First-principles data

Task: estimate the r2SCAN result for CaBO2(OH) (P21/c) (at 600 K).
Answer: lattice thermal conductivity within one 100 nm grain (a) 2.5 W/(m K), lattice thermal conductivity within one 100 nm grain (b) 2.3 W/(m K) and lattice thermal conductivity within one 100 nm grain (c) 2.2 W/(m K)